Calculated properties

Compound  Symmetry  Functional  Result
Mg2Zn2Ga7  C2/m  DFT (r2SCAN)  shear elastic modulus 20.2 GPa; elastic modulus (E) 54.1 GPa; Poisson coefficient 0.34; ρ 5.46 g cm⁻³; bulk modulus 55.7 GPa; Ranganathan–Ostoja-Starzewski anisotropy index 1.6
Pd3SnSb2  P21/m  DFT (r2SCAN)  formation energy from the elements -0.38 eV/atom
Ca2Ga3Al  Fmmm  DFT (r2SCAN)  mean atomic volume 23.2 Å3/atom
Ti4O3F9  C2  hybrid DFT (HSE06)  theoretical bandgap energy 0.88 eV
MgTiNiPt  F-43m  DFT (r2SCAN)  mean atomic volume 14.6 Å3/atom
Ba6IrN  C2/m  r2SCAN+rVV10  B_0 15 GPa
KAl(BH4)4  Fddd  DFT (r2SCAN)  number of electrons in occupied 3p states per K atom 6.0; K 3p-band center vs. VBM (occupied states) -10.90 eV; number of electrons in occupied 3p states per Al atom 1.3; Al 3p-band center vs. VBM (occupied states) -4.81 eV; number of electrons in occupied 2p states per B atom 2.8; B 2p-band center vs. VBM (occupied states) -1.10 eV
Zr5Ru6In  Immm  DFT (r2SCAN)  density of states at the Fermi energy 0.20 per eV per atom
CaC2  Immm  DFT (r2SCAN)  valence-band separation E_v1 − E_v2 0.73 eV
K2NaGaO3  Cmme  hybrid DFT (HSE06)  theoretical bandgap energy 4.34 eV
ScHfFeCo  F-43m  r2SCAN+SOC  MAE per unit volume 3.72 MJ/m³; MAE 0.71 meV per magnetic atom
Ta3SeBr6Cl  P3m1  r2SCAN+rVV10  formation energy from the elements -1.11 eV/atom
Na5UTe5  C2/m  hybrid DFT (HSE06)  theoretical smallest direct gap 1.08 eV
Y2Ru3Al  P63/mmc  DFT (r2SCAN)  absorption cross section per unit volume of a small sphere in water from 400 to 700 nm 13 μm²/μm³; absorption cross section per unit volume of a small sphere in water from 700 to 1350 nm 4.0 μm²/μm³
Sc2Pt3CuSi4  P-4m2  DFT (r2SCAN)  DOS at E_F with SOC 0.44 per eV per atom; binding energy per atom relative to free atoms (SOC included) 5.51 eV/atom
PdPt4Se8  R-3m  DFT (r2SCAN)  CIELAB lightness L* 74; CIELAB a* 1; CIE b* -1; C* (CIELAB color) 1